When a Ga vacancy near the interface of SiO2 on GaN(1-100) (4.3 Å into the GaN from interface 2, at a site bonded to 4 N) is calculated with DFT-HSE06 (remark: one site in one model; a metastable level; the defect moves or rebonds away from this site; this method missed its lab check; includes rebonding), the vertical CTL from q = +1 to q = 0 with respect to the GaN VBM is 3.48 eV, the E_rel (q: +1 → 0, after the vertical transition) is 2.58 eV, the vertical CTL from q = 0 to q = +1 with respect to the GaN VBM is 0.13 eV, the E_rel (q: 0 → +1, after the vertical transition) is 0.77 eV and the ΔQ = (Σ m_i ΔR_i²)^½ between charge states +1 and 0 is 13.2 amu^½ Å.
When an N dangling bond bonded to three Ga in the Si3N4/GaN(1-100) interfacial region (in the GaN, 0.8 Å away from interface 1) is calculated with DFT-HSE06 (remark: one site in one model; the carrier is trapped on other atoms nearby; this method failed its lab check on Si and SiC), the vertical CTL from q = 0 to q = -1 with respect to the GaN VBM is 2.55 eV, the E_rel (q: 0 → -1, after the vertical transition) is 0.95 eV and the ΔQ = (Σ m_i ΔR_i²)^½ between charge states 0 and -1 is 2.1 amu^½ Å.
We ran DFT-HSE06 on Ga vacancy near the pseudomorphic Al0.5Ga0.5N/GaN(0001) interface (GaN side of interface 1, the Ga-face (0001) of GaN facing Al0.5Ga0.5N, 6.2 Å in, 4 N neighbours) (remark: one site in one model; this method missed its lab check) and found that its vertical CTL from q = 0 to q = -1 with respect to the GaN VBM is 1.83 eV, its E_rel (q: 0 → -1, after the vertical transition) is 0.45 eV, its vertical CTL from q = -1 to q = 0 with respect to the GaN VBM is 0.90 eV, its E_rel (q: -1 → 0, after the vertical transition) is 0.49 eV and its ΔQ = (Σ m_i ΔR_i²)^½ between charge states 0 and -1 is 1.7 amu^½ Å.